Ca3Zn4Ga4 (space group Immm) / r2SCAN / formation energy -0.4 eV per atom
YAcFe$_{2}$O$_{6}$ (space group Cm, monoclinic) / r2SCAN+U / formation energy -2.8 eV per atom
BaGaIrO$_{6}$ (space group P312, trigonal) / r2SCAN / mean Bader charge (Ba) 1.71 e / mean Bader charge (Ga) 1.99 e / mean Bader charge (Ir) 2.42 e / mean Bader charge (O) -1.02 e
La$_{5}$Zr$_{3}$N$_{8}$ (space group R$\bar{3}$m, rhombohedral) / r2SCAN / states at the Fermi level 0.26 per eV per atom